First-principles data

HSE06 gives an Al atom (bonded to 4 O at 1.79 to 2.08 Å and 1 H at 1.79 Å; bonded to the added H; 0.3 Å into the amorphous InGaZn4O7 from the interface) at an O vacancy with added 2 H (charge +2; 1.2 Å into the amorphous Al2O3 from the interface) in a stack of amorphous Al₂O₃ film on amorphous InGaZn₄O₇ (remark: one small model of the interface; includes a wider rearrangement of the stack) a q_IAO(Al) in the ground state of 1.16 e. HSE06 gives an Al atom (bonded to 4 O at 1.78 to 1.92 Å; 2.1 Å from the defect's centre; 0.1 Å into the amorphous Al2O3 from the interface) at an O vacancy (charge +2; 0.6 Å into the amorphous ZrO2 from the interface) in a stack of amorphous ZrO₂ film on amorphous Al₂O₃ (remark: one small model of the interface; includes a wider rearrangement of the stack) a q_IAO(Al) in the ground state of 1.30 e.